DFT results

Within LAK on r²SCAN geometries, an O atom (bonded to 3 In and 1 Zn; 3.17 Å from the defect) at interstitial H (charge -1; as a hydroxyl; nearest metals Zn at 2.5 Å, In at 2.7 Å, In at 2.8 Å, Ga at 2.9 Å and Zn at 2.9 Å) in amorphous phase of In-Ga-Zn-O with 2:2:1 cation stoichiometry (remark: such values missed their lab check; a learned potential made the glass; it may ionize in a larger cell; metals trap two of the electrons, and in HSE06 such forms are almost never as stable as charge +1; includes a lasting rearrangement of the glass) is found to have a quadrupole coupling C_Q of ¹⁷O of 2.44 MHz. Within LAK on r²SCAN geometries, an O atom (bonded to 3 Ga; 3.29 Å from the defect) at an O vacancy holding one H (charge -1; as H on metal; the missing O was bonded to 2 In and 1 Zn; nearest metals Zn at 1.4 Å, Ga at 1.5 Å, In at 2.4 Å, Zn at 2.9 Å and Zn at 3.5 Å) in amorphous InGaZnO4 cooled from the melt at 3 K/ps (remark: such values missed their lab check; a learned potential made the glass; metals trap two of the electrons, and in HSE06 such forms are almost never as stable as charge +1) is found to have a quadrupole coupling C_Q of ¹⁷O of 4.66 MHz. Within LAK on r²SCAN geometries, an O atom (bonded to 1 In and 3 Zn at 1.92 to 2.13 Å) in non-crystalline In-Zn oxide of metal composition In:Zn = 1:3 (quenched, defect-free, sample ID 1) (remark: such values missed their lab check; a learned potential made the glass) is found to have a quadrupole coupling C_Q of ¹⁷O of -2.86 MHz. Within r2SCAN, an O atom (of a hydroxyl; neighbours Zn at 1.99 Å (which has 4 O), In at 2.20 Å (6 O), In at 2.27 Å (6 O); H at 1.023 Å; 1.02 Å from the defect) at interstitial H (charge -1; as a hydroxyl; nearest metals Zn at 2.0 Å, In at 2.4 Å, In at 2.7 Å, In at 2.7 Å and In at 3.0 Å) in non-crystalline In-Zn oxide of metal composition In:Zn = 1:1 (remark: such values missed their lab check; a learned potential made the glass; metals trap two of the electrons, and in HSE06 such forms are almost never as stable as charge +1; the sign means little, as η is near 1) is found to have a quadrupole coupling C_Q of ¹⁷O of 3.34 MHz and a field-gradient asymmetry η of 0.86. An O atom (bonded to 3 In; 1.54 Å from the defect) at interstitial H (charge +1; as a hydroxyl; nearest metals Zn at 2.3 Å, In at 2.6 Å, In at 2.7 Å, In at 2.8 Å and In at 2.8 Å) in non-crystalline In-Zn oxide of metal composition In:Zn = 2:1 was studied in LAK on r²SCAN geometries (remark: such values missed their lab check; a learned potential made the glass; the sign means little, as η is near 1), where its quadrupole coupling C_Q of ¹⁷O equals -2.60 MHz. Within HSE06 on r²SCAN geometries, an O atom (bonded to 2 Ga and 1 Zn; 2.47 Å from the defect) at an O vacancy holding two H (charge +2; as one H on metal and a hydroxyl; the missing O was bonded to 3 Ga; nearest metals Ga at 1.6 Å, Ga at 2.0 Å, Ga at 2.7 Å, Ga at 3.4 Å and Ga at 3.4 Å) in non-crystalline Ga-Zn oxide of metal composition Ga:Zn = 2:1 (remark: such values missed their lab check; a learned potential made the glass; includes a lasting rearrangement of the glass) is found to have a quadrupole coupling C_Q of ¹⁷O of 6.01 MHz. An O atom (bonded to 2 In and 1 Ga; 3.20 Å from the defect) at interstitial H (charge -1; as H on metal; nearest metals In at 1.9 Å, In at 2.0 Å, Ga at 2.8 Å, In at 3.0 Å and In at 3.1 Å) in amorphous phase of In-Ga-Zn-O with 4:1:1 cation stoichiometry was studied in HSE06 on r²SCAN geometries (remark: such values missed their lab check; a learned potential made the glass; usually not the lowest form at this charge), where its quadrupole coupling C_Q of ¹⁷O equals 5.45 MHz. An O atom (bonded to 3 In and 1 Zn; 2.54 Å from the defect) at an O vacancy holding two H (charge +2; as one H on metal and a hydroxyl; the missing O was bonded to 3 In; nearest metals In at 1.8 Å, In at 2.5 Å, In at 2.7 Å, Zn at 3.3 Å and In at 3.5 Å) in amorphous phase of In-Ga-Zn-O with 3:1:1 cation stoichiometry was studied in LAK on r²SCAN geometries (remark: such values missed their lab check; a learned potential made the glass), where its quadrupole coupling C_Q of ¹⁷O equals 3.95 MHz. Within LAK on r²SCAN geometries, an O atom (of a hydroxyl; neighbours Ga at 1.87 Å (which has 4 O), Ga at 1.89 Å (4 O); H at 0.975 Å; 0.98 Å from the defect) at an O vacancy holding two H (charge +2; as one H on metal and a hydroxyl; the missing O was bonded to 3 Ga; nearest metals Ga at 1.8 Å, Ga at 1.9 Å, Ga at 2.4 Å, Ga at 3.1 Å and Ga at 3.5 Å) in amorphous Ga2O3 (remark: such values missed their lab check; a learned potential made the glass; the sign means little, as η is near 1) is found to have a quadrupole coupling C_Q of ¹⁷O of -5.49 MHz and a field-gradient asymmetry η of 0.94. Within r2SCAN, an O atom (bonded to 1 In, 1 Ga and 1 Zn at 1.88 to 2.10 Å) in amorphous phase of In-Ga-Zn-O with 1:1:2 cation stoichiometry (quenched, defect-free, sample ID 1) (remark: such values missed their lab check; a learned potential made the glass) is found to have a quadrupole coupling C_Q of ¹⁷O of 3.03 MHz and a field-gradient asymmetry η of 0.49. Within LAK on r²SCAN geometries, an O atom (bonded to 2 In, 1 Ga and 1 Zn; 3.23 Å from the defect) at an O vacancy holding two H (charge +2; as one H on metal and a hydroxyl; the missing O was bonded to 2 In, 1 Ga and 1 Zn; nearest metals Ga at 1.7 Å, In at 2.2 Å, Zn at 2.6 Å, In at 2.7 Å and Ga at 3.7 Å) in amorphous phase of In-Ga-Zn-O with 1:3:2 cation stoichiometry (remark: such values missed their lab check; a learned potential made the glass) is found to have a quadrupole coupling C_Q of ¹⁷O of -2.61 MHz. An O atom (bonded to 1 In and 3 Zn; 3.02 Å from the defect) at interstitial H (charge -1; as H on metal; nearest metals Zn at 1.6 Å, Zn at 1.9 Å, Zn at 2.6 Å, Zn at 2.8 Å and Zn at 2.9 Å) in amorphous phase of In-Ga-Zn-O with 1:1:4 cation stoichiometry was studied in LAK on r²SCAN geometries (remark: such values missed their lab check; a learned potential made the glass; usually not the lowest form at this charge; includes a lasting rearrangement of the glass), where its quadrupole coupling C_Q of ¹⁷O equals 2.15 MHz. An O atom (bonded to 3 In and 1 Ga; to 2 In, 1 Ga and 1 Zn without the defect; 3.74 Å from the defect) at an O vacancy holding one H (charge -1; as H on metal; the missing O was bonded to 1 In, 1 Ga and 1 Zn; nearest metals Zn at 1.9 Å, In at 2.2 Å, Ga at 2.4 Å, Ga at 3.0 Å and Ga at 3.4 Å) in amorphous phase of In-Ga-Zn-O with 2:1:1 cation stoichiometry was studied in r2SCAN (remark: such values missed their lab check; a learned potential made the glass; metals trap two of the electrons, and in HSE06 such forms are almost never as stable as charge +1; includes a lasting rearrangement of the glass), where its quadrupole coupling C_Q of ¹⁷O equals 4.50 MHz and its field-gradient asymmetry η equals 0.60. An O atom (bonded to 3 Ga; 3.48 Å from the defect) at interstitial H (charge -1; as a hydroxyl; nearest metals In at 2.6 Å, In at 2.7 Å, Ga at 2.9 Å, Ga at 3.0 Å and Ga at 3.2 Å) in amorphous In-Ga oxide (In:Ga = 1:2) was studied in r2SCAN (remark: such values missed their lab check; a learned potential made the glass; metals trap two of the electrons, and in HSE06 such forms are almost never as stable as charge +1; includes a lasting rearrangement of the glass), where its quadrupole coupling C_Q of ¹⁷O equals 5.84 MHz and its field-gradient asymmetry η equals 0.70. Within HSE06 on r²SCAN geometries, an O atom (bonded to 1 In and 2 Ga at 1.79 to 2.11 Å) in amorphous phase of In-Ga-Zn-O with 2:3:1 cation stoichiometry (quenched, defect-free, sample ID 2) (remark: such values missed their lab check; a learned potential made the glass; the sign means little, as η is near 1) is found to have a quadrupole coupling C_Q of ¹⁷O of -4.80 MHz. An O atom (bonded to 3 In at 2.03 to 2.20 Å) in amorphous In-Ga-Zn oxide (In:Ga:Zn = 3:1:2) (defect-free, quenched sample 6) was studied in LAK on r²SCAN geometries (remark: such values missed their lab check; a learned potential made the glass), where its quadrupole coupling C_Q of ¹⁷O equals 2.73 MHz. Within HSE06 on r²SCAN geometries, an O atom (of a hydroxyl; neighbours Zn at 2.00 Å (which has 3 O), Zn at 2.11 Å (4 O), Zn at 2.16 Å (5 O); H at 0.991 Å; 0.99 Å from the defect) at interstitial H (charge -1; as a hydroxyl; nearest metals Zn at 2.3 Å, Zn at 2.6 Å, Zn at 2.6 Å, In at 2.7 Å and Ga at 3.0 Å) in amorphous phase of In-Ga-Zn-O with 5:1:3 cation stoichiometry (remark: such values missed their lab check; a learned potential made the glass; it may ionize in a larger cell; metals trap two of the electrons, and in HSE06 such forms are almost never as stable as charge +1) is found to have a quadrupole coupling C_Q of ¹⁷O of -4.70 MHz and a field-gradient asymmetry η of 0.29. An O atom (bonded to 3 In; 3.19 Å from the defect) at interstitial H (charge -1; as a hydroxyl; nearest metals In at 2.6 Å, In at 2.7 Å, In at 3.0 Å, In at 3.2 Å and In at 3.2 Å) in amorphous In2O3 was studied in r2SCAN (remark: such values missed their lab check; a learned potential made the glass; it may ionize in a larger cell; metals trap two of the electrons, and in HSE06 such forms are almost never as stable as charge +1; includes a lasting rearrangement of the glass), where its quadrupole coupling C_Q of ¹⁷O equals 3.83 MHz and its field-gradient asymmetry η equals 0.31. Within r2SCAN, an O atom (bonded to 2 Ga and 2 Zn; 2.90 Å from the defect) at an O vacancy holding one H (charge +1; as H on metal; the missing O was bonded to 3 In and 1 Ga; nearest metals Ga at 1.8 Å, In at 2.4 Å, In at 2.5 Å, In at 2.5 Å and Ga at 3.6 Å) in amorphous phase of In-Ga-Zn-O with 2:1:2 cation stoichiometry (remark: such values missed their lab check; a learned potential made the glass) is found to have a quadrupole coupling C_Q of ¹⁷O of 2.53 MHz and a field-gradient asymmetry η of 0.70. Within HSE06 on r²SCAN geometries, an O atom (bonded to 3 In and 1 Ga; to 4 In and 1 Ga without the defect; 2.87 Å from the defect) at an O vacancy holding two H (charge +2; as one H on metal and a hydroxyl; the missing O was bonded to 4 In; nearest metals In at 2.1 Å, In at 2.2 Å, In at 2.3 Å, In at 2.6 Å and In at 3.6 Å) in amorphous In-Ga oxide (In:Ga = 2:1) (remark: such values missed their lab check; a learned potential made the glass) is found to have a quadrupole coupling C_Q of ¹⁷O of 0.89 MHz. Within HSE06 on r²SCAN geometries, an O atom (bonded to 3 In at 1.99 to 2.11 Å) in non-crystalline In-Zn oxide of metal composition In:Zn = 5:1 (quenched, defect-free, sample ID 1) (remark: such values missed their lab check; a learned potential made the glass) is found to have a quadrupole coupling C_Q of ¹⁷O of 5.02 MHz. Within r2SCAN, an O atom (bonded to 1 In, 1 Ga and 1 Zn; 3.03 Å from the defect) at interstitial H (charge -1; as H on metal; nearest metals In at 1.7 Å, In at 2.0 Å, Ga at 2.6 Å, Ga at 2.7 Å and Ga at 3.5 Å) in amorphous phase of In-Ga-Zn-O with 3:2:1 cation stoichiometry (remark: such values missed their lab check; a learned potential made the glass; usually not the lowest form at this charge) is found to have a quadrupole coupling C_Q of ¹⁷O of -3.67 MHz and a field-gradient asymmetry η of 0.55. Within LAK on r²SCAN geometries, an O atom (bonded to 1 Ga and 3 Zn at 1.86 to 2.14 Å) in amorphous In-Ga-Zn oxide (In:Ga:Zn = 5:1:6) (defect-free, quenched sample 3) (remark: such values missed their lab check; a learned potential made the glass) is found to have a quadrupole coupling C_Q of ¹⁷O of -3.31 MHz. An O atom (bonded to 3 Zn; to 4 Zn without the defect; 3.37 Å from the defect) at an O vacancy holding one H (charge -1; as H on metal; the missing O was bonded to 4 Zn; nearest metals Zn at 1.8 Å, Zn at 1.9 Å, Zn at 2.4 Å, Zn at 2.6 Å and Zn at 3.2 Å) in non-crystalline In-Zn oxide of metal composition In:Zn = 1:5 was studied in LAK on r²SCAN geometries (remark: such values missed their lab check; a learned potential made the glass; it may ionize in a larger cell; metals trap two of the electrons, and in HSE06 such forms are almost never as stable as charge +1; the sign means little, as η is near 1), where its quadrupole coupling C_Q of ¹⁷O equals -2.74 MHz.